Computed values

ordered Sn0.5Ge0.5 [P2_1, monoclinic], (100) slab, hydrogen-terminated film, 12.6 Å thick / DFT-HSE06 / distance between the film's outermost nuclei other than H: 11.76 Å / shortest distance between two atoms other than H: 2.481 Å
SnSiGe2 [Pmc21], (010) surface, 21.3 Å film, hydrogen-capped / DFT-r2SCAN / distance between the film's outermost nuclei other than H: 18.85 Å / shortest distance between two atoms other than H: 2.394 Å
Sn2SiGe3 [I-4m2, tetragonal], (100) slab, hydrogen-terminated film, 4.2 Å thick / DFT-r2SCAN / distance between the film's outermost nuclei other than H: 2.313 Å / shortest distance between two atoms other than H: 2.373 Å
SnGe5 [Cmc2_1, orthorhombic], (110) slab, hydrogen-terminated film, 12.3 Å thick / DFT-r2SCAN / distance between the film's outermost nuclei other than H: 10.23 Å / shortest distance between two atoms other than H: 2.439 Å
ordered Si0.5Sn0.5 [I2_13, cubic], (110) slab, hydrogen-terminated film, 10.1 Å thick / DFT-r2SCAN / distance between the film's outermost nuclei other than H: 9.843 Å / shortest distance between two atoms other than H: 2.471 Å
Ge3Si2C [I-4m2], (100) surface, 5.5 Å film, hydrogen-capped / DFT-r2SCAN / distance between the film's outermost nuclei other than H: 3.917 Å / shortest distance between two atoms other than H: 1.985 Å
Ge5Si [C2/m, monoclinic], (001) slab, hydrogen-terminated film, 10.2 Å thick / DFT-HSE06 / distance between the film's outermost nuclei other than H: 8.870 Å / shortest distance between two atoms other than H: 2.401 Å
GeSi5 [P2/c, monoclinic], (001) slab, hydrogen-terminated film, 12.3 Å thick / DFT-HSE06 / distance between the film's outermost nuclei other than H: 10.82 Å / shortest distance between two atoms other than H: 2.336 Å
Ge2Si [P-3m1], (10-10) surface, 6.8 Å film, hydrogen-capped / DFT-HSE06 / distance between the film's outermost nuclei other than H: 5.700 Å / shortest distance between two atoms other than H: 2.347 Å
ordered Sn0.25Ge0.75 [R3m, rhombohedral], (11-20) slab, hydrogen-terminated film, 4.2 Å thick / DFT-r2SCAN / distance between the film's outermost nuclei other than H: 2.157 Å / shortest distance between two atoms other than H: 2.431 Å
SnGe2 [I41/amd], (101) surface, 8.2 Å film, hydrogen-capped / DFT-r2SCAN / distance between the film's outermost nuclei other than H: 7.120 Å / shortest distance between two atoms other than H: 2.439 Å
Si, (311) slab, hydrogen-terminated film, 9.8 Å thick / DFT-HSE06 / distance between the film's outermost nuclei other than H: 8.564 Å / shortest distance between two atoms other than H: 2.344 Å
SnGe2Si2 [C2/m], (001) surface, 11.0 Å film, hydrogen-capped / DFT-HSE06 / distance between the film's outermost nuclei other than H: 10.44 Å / shortest distance between two atoms other than H: 2.354 Å